DFT results

| Crystal | Method | Remark | Result |
|---|---|---|---|
| gas-phase reaction Nb(OEt)5 + H2 → NbH(OEt)4 + EtOH | PBE0-D3(BJ) | not checked against measurements; the saddle lies below the separated products | ΔH^‡ at 298 K for one step, referenced to isolated reactants 99.2 kJ/mol; activation entropy ΔS‡ at 298 K and 1 bar, elementary step, referenced to the isolated reactants -128 J/(mol K) |
| adsorbed Mo monomer at a type-B step (triangular microfacet) on Cu(111) | transition-state theory on RPBE with r2SCAN+rVV10's prefactor | the same calculation in r2SCAN+rVV10 missed its lab check on barriers; the adatom is metastable, as it's lower once it enters or rearranges the surface; the prefactor is assumed, and may be tenfold off | per-path rate constant for interlayer exchange down the step at 25 °C 2e+10 s⁻¹; per-path rate constant for interlayer exchange down the step at 100 °C 4.2e+10 s⁻¹ |